DFT results

Be₃Y₂B₆O₁₅ in Cc, No. 9 by r2SCAN, static, by perturbation theory → largest static d for like polarisations 3.05 pm/V, powder-averaged static d 1.73 pm/V
marcasite-type RuTe₂, temperature: 900, bands: hse06, carriers: electrons, doping: 19 by AMSET without the carriers' screening of phonons (r2SCAN's bands fitted to HSE06's, with spin-orbit coupling) → mobility of electrons at 900 K by AMSET 17 cm²/(V s), mobility of electrons at 900 K by AMSET along the second-best axis 18 cm²/(V s), share of polar phonons in the pure crystal's scattering of electrons at 900 K 82 %, rate at which polar phonons scatter electrons in the pure crystal at 900 K 90.1 per ps, mobility with 10¹⁹ electrons per cm³ at 900 K by AMSET 16 cm²/(V s), conductivity with 10¹⁹ electrons per cm³ at 900 K by AMSET 25 S/cm
Sr3Nb3Mo4S14F3 in P1, compare: mixture by RPBE → band gap in RPBE 1.22 eV
SnNb in P6/mmm, No. 191 by r2SCAN → formation energy -0.11 eV per atom